First-principles data

rev-vdW-DF2 predicts that Al in place of one Ir atom 0.3 Å below the Al/Ir-terminated IrAl(110) surface (remark: this method missed its lab check on pure metals) has a substitution energy (Al taken from solid Al, Ir returned to solid Ir) of 0.16 eV and a segregation energy (from the like site 4.4 Å deep, negative if this site is favored) of -1.69 eV.

ωB97X-D3(BJ) gives the TS for the homogeneous vapor-phase exchange of ligands that converts BBr3 and SiH2Cl2 into BBr2Cl and SiH2BrCl (along the singlet reaction coordinate) a Si-Br distance (forming bond) of 2.56 Å and a Si-Br Mayer bond order (forming bond) of 0.60.

ωB97M-V//ωB97X-D3(BJ) gives the gas-phase reaction SiCl3(CH2CH2CH3) + Si(OH)3(Si(OH)3) → Si(OH)3(SiCl2(CH2CH2CH3)) + SiCl(OH)3 (second reactant: a molecular model of an oxygen vacancy, which is an Si-Si bond; surface modeled: silica) (remark: not checked against measurements; another of the model's groups binds in the highest saddle, which may lie too low) an activation enthalpy at 298 K (from separated reactants, singlet path) of 205.1 kJ/mol.

r2SCAN with half a core hole gives an O atom (neighbours In at 2.11 Å (which has 5 O), In at 2.19 Å (6 O), In at 2.24 Å (5 O), In at 2.33 Å (6 O)) in amorphous indium gallium zinc oxide with an atomic ratio of In:Ga:Zn = 10:1:1 (quenched structure 1, no defects, broadening of 1 eV, energy axis shifted so the ZnO peak matches experiment) (remark: not checked against measurements; a learned potential made the glass) a peak cross-section of the O K-edge absorption (1st of 2 peaks) of 1.11 Mb and a peak cross-section of the O K-edge absorption (2nd of 2 peaks) of 1.00 Mb.

RPBE//rev-vdW-DF2 gives (CH3)3CN adsorbed on Mo(110) already carrying 7.1 Cl adatoms per square nanometre (surface cell area 1.12 nm²) (remark: the same calculation in rev-vdW-DF2 missed its lab check on clean surfaces) a formation energy (against CH4(g), NH3(g) and H2(g)) of 4.43 eV and a change in adsorption energy from the clean surface (positive if weaker) of 1.91 eV.

hybrid DFT (HSE06) predicts that a nearest-neighbor V_{Si}–N_{C} pair in 4H-carborundum (4H polytype, charge -2, spin 1/2, on the hexagonal site of C and the quasi-cubic site of Si, about C1 symmetry, nucleus: Si with 4 C at 1.83 to 1.90 Å, 1.83 Å from the atom with the most spin, the higher in isotropic coupling's size of 2 such) has a net spin on the atom (in its Voronoi cell) of 0.004 electrons, a net s spin on the atom (in its PAW sphere) of -0.004 electrons, a net p spin on the atom (in its PAW sphere) of -0.009 electrons and a net d spin on the atom (in its PAW sphere) of 0.010 electrons.

r2SCAN+rVV10 predicts that the reaction O-H* + SiPh(OMe)3 → O-SiPh(OMe)2* + MeOH (SiPh(OMe)3 = trimethoxy(phenyl)silane) on a-Al2O3 with a surface OH coverage of 7.2 per nm² (2.22 nm² supercell) (remark: one patch of a glass that a learned potential made; the slab has a lower form) has a length of the new Si-O bond in the product of 1.63 Å.

one-shot HSE06 on r2SCAN+rVV10 orbitals and geometries gives a freestanding (011)-oriented nonpolar Pbcn HfO2 thin film with a thickness of 12 cation layers (Miller indices referred to a 4.9 × 5.7 × 5.2 Å cell, clean surface) (remark: not checked against measurements; the k-mesh can miss a band edge) an ionisation energy (mean of both faces) of 8.25 eV, an electron affinity (mean of both faces) of 2.29 eV and a calculated band gap (counting any surface states) of 5.96 eV.

ωB97M(2) with measured sublimation enthalpies and rev-vdW-DF2's formation energy of the solid gives the reaction Ru(tmm)(CO)3(g) + 6 Al(CH3)3(g) → RuAl6(s) + CH3CCH(g) + 1/2 C2H2(g) + 3 CO(g) + 1/2 H2(g) + 18 CH3(g) (tmm: trimethylenemethane) (remark: the same calculation in ωB97M-V missed its lab check) a reaction enthalpy at 298 K of 33.70 eV.

DFT (r2SCAN) gives fluorine interstitial at the Lomer edge dislocation in Si (elemental silicon) (space group Fd-3m) (Burgers vector 1/2⟨110⟩, line along ⟨110⟩, glide plane (001), core structure: 5/7 ring, one defect per 15.4 Å of line) (remark: the crystal between the cell's cores is strongly sheared) a distance from F to its nearest atom (at the core, charge +1) of 1.82 Å, a Löwdin charge of F (at the core, charge +1) of -0.42 e, a distance of its best site from the core's centre (charge +1) of 2.4 Å and an excess Voronoi volume of its best site in the clean core (charge +1) of 9.9 %.

ωB97M-V//ωB97X-D3(BJ) gives InHCl⁺ formation from gaseous InH2Cl⁺ by neutral loss of H (remark: not checked against measurements) a dissociation energy at 0 K of 0.08 eV.

r2SCAN+rVV10 predicts that CCl4 adsorbed on α-cristobalite SiO2(101) with 4.9 single silanols per nm² (coverage 0.61 per nm², intact) has a shortest hydrogen bond (O-H···Cl, from the surface's H to the acceptor) of 2.59 Å and a largest change in C-Cl bond length on adsorption of 0.015 Å.

hybrid DFT (HSE06) gives Nb on Zr's site in free-standing monolayer 1T-ZrSe2 (remark: depends on the cell's size; such values missed their lab check) a transition level above valence band (-1/-2) of 1.40 eV, a transition level below conduction band (-1/-2) of -0.20 eV and a transition level relative to the vacuum level (-1/-2) of -4.78 eV.

RPBE ΔSCF on r2SCAN+rVV10 geometries predicts that a surface Ti atom (bonded to 8 Si, and to C of the adsorbate; 0.1 Å below the adsorbate-free surface's top heavy atom) beside reacted GaMe3 (split into C2H6Ga (on Si and Ti) and CH3 (on Si and Ti)) on bare (001) surface of C54-TiSi2 (0.64 nm⁻² coverage) (remark: its lab check passed, but had no case like this; the thin slab distorts; the surface is metastable, as it has a lower form; its calibration, in a metal, may not carry over; other products may be lower) has a core-level Ti 2p3/2 binding energy (from the Fermi level, calibrated to one measured line) of 453.69 eV.

DFT (r2SCAN) predicts that an O atom (bonded to 3 Ga; 2.92 Å from the defect) at an O vacancy (charge +2; the missing O was bonded to 1 In, 2 Ga and 1 Zn; nearest metals Ga at 2.1 Å, In at 2.2 Å, Ga at 2.3 Å, Zn at 2.4 Å and Ga at 3.6 Å) in InGaZnO4 (amorphous, quench rate = 270 K/ps) (remark: such values missed their lab check; a learned potential made the glass) has a quadrupole coupling C_Q of ¹⁷O of 6.02 MHz and a field-gradient asymmetry η of 0.20.

rev-vdW-DF2 gives the surface reaction CH2CH_ads → CH2C_ads + H_ads on single-crystal Pt(111) (remark: not checked against measurements) a reaction energy (each species adsorbed separately) of -0.24 eV.

DFT (r2SCAN) gives polar orthorhombic (Pca21) Hf0.5Zr0.5O2 with Ge on 6.25% of the cation sites (coherently strained (001) film, -2% biaxial, disorder represented by one Hf15Zr15Ge2O64 quasirandom cell, single ferroelectric domain, 1-axis long, 3-axis parallel to the fluorite-referenced polarization) (remark: not checked against measurements) an elastic constant C11 of 390 GPa, an elastic constant C22 of 401 GPa, an elastic constant C33 of 421 GPa, an elastic constant C23 of 149 GPa, an elastic constant C13 of 116 GPa and an elastic constant C12 of 168 GPa.

HSE06 on r2SCAN+rVV10 geometries predicts that polar orthorhombic ZrO2 (No. 29) with Y on 12.5% of cation sites, filling adjacent cation planes perpendicular to the b axis one after another, and compensating vacancies on 3.12% of O sites (Zr28Y4O62 supercell, cell shape and volume relaxed to zero stress) (remark: not checked against measurements; the polar phase is strongly distorted) has a calculated band gap (counting any defect levels) of 5.36 eV.

PBEsol at r2SCAN's lattice predicts that a nearest-neighbor Si_{N}–Mg_{Si} pair in beta-trisilicon tetranitride (Cs-symmetric defect, net charge 0) has a bond length Si-N (the shortest at the defect) of 1.888 Å.

r2SCAN+rVV10 gives a stack of α-In2Se3-type Ga2Se3 (fourfold side down), α-In2Se3-type Ga2Se3 (fourfold side up) and α-In2Se3-type Ga2Se3 (fourfold side down) (bottom to top) in AbBcA BcAaB AbBcA stacking (stacking listed bottom to top, anions in uppercase) (remark: not checked against measurements) a lattice constant (fixed at the lone layer's) of 3.776 Å, a magnitude of the electrostatic potential step across a lone α-In2Se3-type Ga2Se3 layer on this lattice of 1.285 V, an interlayer binding energy (per interface) of 16.30 meV/Å², an electrostatic potential step (vacuum above minus below) of -1286.4 mV and an out-of-plane 2D polarization (positive upward) of -11.39 pC/m.

r2SCAN+rVV10 predicts that Ce impurity replacing Hf at the 180° DW on (010) in the polar o-phase (Pca2_1) of HfO2 (opposite tetragonal-mode signs in the two domains, no polar-layer offset (locally Pbca), q = 0, defect at nonpolar parent coordinates (0, 0, 0), 53 Å² of DW per defect, DW motion with O crossing the cation plane) (remark: not checked against measurements) has a barrier for the wall to step through the defect (easier direction) of 0.877 eV, a barrier for the wall to step through the defect (harder direction) of 0.933 eV, a highest overall climb for the wall to pass the defect (easier direction) of 0.914 eV, a highest overall climb for the wall to pass the defect (harder direction) of 0.933 eV and a barrier for the same area of wall without the defect of 0.826 eV.

ωB97M-V without VV10//ωB97X-D3(BJ) gives gaseous SbH2(NHMe) (name: dihydrido(methylamido)antimony) a dipole moment of 0.83 D.

B2GP-PLYP-D3(BJ)//ωB97X-D3(BJ) gives the gas-phase dissociation MnO3Cl → MnO2Cl + O (remark: not checked against measurements; the double hybrid and the other functionals disagree; a ground state's spin is unsure; spin-contaminated) a bond dissociation energy at 0 K of 6.54 eV.

scalar-relativistic LDA gives an isolated pair of neutral Cd and I atoms (lowest electronic state found, classical scattering by the repulsive part of the potential, by centre-of-mass energy) (remark: not checked against measurements) a momentum-transfer cross section (at 100 eV) of 5.48 Å², a momentum-transfer cross section (at 300 eV) of 3.59 Å², a momentum-transfer cross section (at 1000 eV) of 2.05 Å² and a momentum-transfer cross section (at 3000 eV) of 1.11 Å².

DFT (LDA) gives Sc-substituted wurtzite GaN (25% cation-site substitution) ((0001) film, biaxial strain ε = +2%, one Ga36Sc12N48 quasirandom cell, no domain walls) (remark: not checked against measurements) a piezoelectric constant e33 of 2.20 C/m², a piezoelectric constant e31 of -0.44 C/m², a piezoelectric constant e15 of -0.19 C/m² and a piezoelectric constant e31,f of a clamped film of -1.57 C/m².

B2GP-PLYP-D3(BJ)//ωB97X-D3(BJ) predicts that the gas-phase dissociative electron attachment e⁻ + Zr(vinyl)Cl3 → Zr(vinyl)Cl2 + Cl⁻ (remark: not checked against measurements) has a thermochemical threshold energy at 0 K of 1.46 eV.

r2SCAN-D4//ωB97X-D3(BJ) predicts that the SiF2Cl⁻ + H dissociation channel of electron attachment to an isolated SiHF2Cl molecule (remark: not checked against measurements) has a thermochemical threshold energy at 0 K of 1.51 eV.

optB88-vdW//rev-vdW-DF2 predicts that SiH3N(CH3)2 adsorbed on Ni-terminated δ-Ni2Si(100) (axes b < a < c) precovered with 1.3 iPr-amd per nm² (1.57 nm² cell, iPr-amd: N,N'-diisopropylacetamidinate) (remark: the same calculation in rev-vdW-DF2 missed its lab check on clean surfaces; the surface itself rearranges; the layer rearranges into a higher form than its reference, and a lower one may exist) has an adsorption energy (negative if bound) of -1.70 eV.

PBE0-D3(BJ)/SMD//B3LYP-D4 with no outer waters predicts that the aqueous conversion of [BaCl(H2O)7]⁺ (distorted dodecahedral, singlet) to [BaCl(H2O)6]⁺ (pentagonal bipyramidal, singlet) (balanced by liquid water) (remark: not checked against measurements) has a standard Gibbs energy change at 25 °C of 2.6 kJ/mol.

PBEsol ΔSCF on r2SCAN geometries predicts that As on C's site next to a vacancy of C in C (space group Fd-3m) (charge -1, atom: As with 6 C at 1.99 Å, part of the defect) (remark: such values missed their lab check) has a core-level As 3d binding-energy shift (relative to As on C's site at charge +1) of -3.19 eV.

RPBE + harmonic transition-state theory on rescaled rev-vdW-DF2 geometries and vibrations gives inward transport of carbon atoms at the (111)-oriented rhodium surface (carbon at 1.8 atoms per nm², moving from its lowest energy minimum at depths up to 2.15 Å to its lowest at depths of 2.15 to 4.3 Å) a log10 of the rate constant in s⁻¹ (200 °C) of -12.7, a log10 of the rate constant in s⁻¹ (300 °C) of -8.2 and a log10 of the rate constant in s⁻¹ (400 °C) of -5.1.

ωB97M-V/SMD//B3LYP-D4 with no outer waters predicts that the aqueous equilibrium [MoO2(OH)2(H2O)] + C7H6O3 ⇌ [MoO2(C7H5O3)(OH)(H2O)] + H2O (ligand, in any protonation state: salicylate) (remark: not checked against measurements, and ωB97M-V/SMD's mean absolute error on binding constants is 8.1 log units) has a log10 of the equilibrium constant at 25 °C of 0.3 and a standard Gibbs energy of reaction at 25 °C of -2.0 kJ/mol.